{"formula": "Li2AgPb (110) surface", "sg": "F-43m", "case": "film 9.4 angstroms in thickness", "xc": "DFT-PBEsol", "surface energy [J/m²]": 0.71}
{"formula": "ordered W0.25Mo0.75 (110) surface", "sg": "Cmme", "case": "film 7.8 angstroms in thickness", "xc": "EAM (force field)", "surface energy [J/m²]": 2.65}
{"formula": "TiVC2 (110) surface", "sg": "P4/mmm", "case": "film 4.2 angstroms in thickness", "xc": "DFT-PBEsol", "surface energy [J/m²]": 1.83}
{"formula": "β-tin (100) surface", "case": "film 8.9 angstroms in thickness", "xc": "CHGNet 0.3.0 (machine-learned potential)", "surface energy [J/m²]": 0.16, "lab value": "Sn (I41/amd): mean surface energy = 0.68 J/m² (at the melting point)"}
{"formula": "rhodium metal (Rh)", "case": "(110) slab, film 10.7 angstroms in thickness", "xc": "DFT-PBEsol", "surface energy [J/m²]": 2.83}
{"formula": "NiCuAl (010) surface", "sg": "Cm", "case": "film 8.2 angstroms in thickness", "xc": "DFT-r2SCAN", "remark": "doubtful: it includes the strain energy of another functional's geometry", "surface energy [J/m²]": 1.89}
{"formula": "CuAu-type NaBi (101) surface", "case": "film 11.3 angstroms in thickness", "xc": "LDA+SOC", "remark": "doubtful: it includes the strain energy of another functional's geometry", "surface energy [J/m²]": 0.36}
{"formula": "Heusler MnNi2Sb (110) surface", "case": "film 8.4 angstroms in thickness", "xc": "RPBE", "surface energy [J/m²]": 1.00}
{"formula": "B1 sodium bromide (001) surface", "case": "film 6.0 angstroms in thickness", "xc": "DFT-r2SCAN", "remark": "doubtful: it includes the strain energy of another functional's geometry", "surface energy [J/m²]": 0.17, "lab value": "surface energy = 0.178 J/m² ((001) face, extrapolated to 0 K, cleavage or contact angle)"}
{"formula": "FeCo2Ni2 (100) surface", "sg": "C2/m", "case": "film 10.6 angstroms in thickness", "xc": "MEAM (force field)", "surface energy [J/m²]": 2.06}
{"formula": "IrNi2Cu", "sg": "Pmmm", "case": "(110) surface, 8.5 Å film", "xc": "DFT (LDA)", "remark": "doubtful: it includes the strain energy of another functional's geometry", "surface energy [J/m²]": 2.78}
{"formula": "α-PbO2-type tin dioxide (100) surface", "case": "film 7.2 angstroms in thickness", "xc": "DFT-PBE", "surface energy [J/m²]": 1.46}
{"formula": "WMo2 (001) surface", "sg": "Fmmm", "case": "film 13.3 angstroms in thickness", "xc": "WC", "remark": "doubtful: it includes the strain energy of another functional's geometry", "surface energy [J/m²]": 3.11}
{"formula": "Co2Cu (100) surface", "sg": "C2/m", "case": "film 9.0 angstroms in thickness", "xc": "RPBE", "remark": "doubtful: it includes the strain energy of another functional's geometry", "surface energy [J/m²]": 1.69}
{"formula": "PbSi5 (110) surface", "sg": "C2/m", "case": "film 11.6 angstroms in thickness", "xc": "DFT-PBE", "remark": "doubtful: it includes the strain energy of another functional's geometry", "surface energy [J/m²]": 0.99}
{"formula": "α-quartz germania (0001) surface", "case": "film 11.4 angstroms in thickness", "xc": "MACE-MPA-0 (machine-learned potential)", "surface energy [J/m²]": 0.43}